* amorphous multicomponent oxide with In, Ga and Zn cations in a mole ratio of 10:1:1, O atom (bonded to 4 In; 3.66 Å from the defect) at interstitial H (charge -1; as a hydroxyl; nearest metals Ga at 2.4 Å, In at 2.4 Å, Zn at 2.6 Å, In at 2.8 Å and In at 3.1 Å): HSE06 on r²SCAN geometries (remark: such values missed their lab check; a learned potential made the glass; metals trap two of the electrons, and in HSE06 such forms are almost never as stable as charge +1; includes a lasting rearrangement of the glass) quadrupole coupling C_Q of ¹⁷O 2.90 MHz